DFT results

formula	space group	case	functional	result
Mg3RuNi2In3	P-62m	-	PBEsol+DMFT	maximum PM-phase persistent d-shell moment 0.157 Bohr magnetons; max. d-shell μ_inst 1.317 Bohr magnetons; quasiparticle mass enhancement factor m*/mb 1.230
NiNb	P21/m, #11	-	PBEsol+DMFT	maximum PM-phase persistent d-shell moment 0.157 Bohr magnetons; max. d-shell μ_inst 1.752 Bohr magnetons; quasiparticle mass enhancement factor m*/mb 1.268
ZnNiSi	Pmmm, #47	-	PBEsol+DMFT	maximum PM-phase persistent d-shell moment 0.041 Bohr magnetons; max. d-shell μ_inst 0.925 Bohr magnetons; quasiparticle mass enhancement factor m*/mb 1.074
CoNiAl2	P4/mmm	on the lattice of CoNiZn2	PBEsol+DMFT	maximum PM-phase persistent d-shell moment 0.042 Bohr magnetons; max. d-shell μ_inst 1.330 Bohr magnetons; quasiparticle mass enhancement factor m*/mb 1.231
Al3Mo4	I4/mmm, #139	-	PBEsol+DMFT	maximum PM-phase persistent d-shell moment 0.137 Bohr magnetons; max. d-shell μ_inst 1.757 Bohr magnetons; quasiparticle mass enhancement factor m*/mb 1.128
NbHfSe4	P2/m, #10	-	PBEsol+DMFT	maximum PM-phase persistent d-shell moment 0.237 Bohr magnetons; max. d-shell μ_inst 1.707 Bohr magnetons; quasiparticle mass enhancement factor m*/mb 1.133
AlNi2Pd	P4/mmm, #123	at 7.5 GPa	PBEsol+DMFT	maximum PM-phase persistent d-shell moment 0.208 Bohr magnetons; max. d-shell μ_inst 1.001 Bohr magnetons; quasiparticle mass enhancement factor m*/mb 1.764
Pd3ZnY2	R-3m, #166	-	PBEsol+DMFT	maximum PM-phase persistent d-shell moment 0.005 Bohr magnetons; max. d-shell μ_inst 0.707 Bohr magnetons; quasiparticle mass enhancement factor m*/mb 1.008
MnBaSi	P4/nmm, #129	-	PBEsol+DMFT	maximum PM-phase persistent d-shell moment 3.122 Bohr magnetons; max. d-shell μ_inst 3.370 Bohr magnetons
PdNiCo4Fe6	C2/m, #12	-	PBEsol+DMFT	maximum PM-phase persistent d-shell moment 2.314 Bohr magnetons; max. d-shell μ_inst 2.620 Bohr magnetons
Ti6HfAl	P-6m2	-	PBEsol+DMFT	maximum PM-phase persistent d-shell moment 0.168 Bohr magnetons; max. d-shell μ_inst 1.673 Bohr magnetons; quasiparticle mass enhancement factor m*/mb 1.199
Al3WNb2	R-3m, #166	-	PBEsol+DMFT	maximum PM-phase persistent d-shell moment 0.118 Bohr magnetons; max. d-shell μ_inst 1.745 Bohr magnetons; quasiparticle mass enhancement factor m*/mb 1.085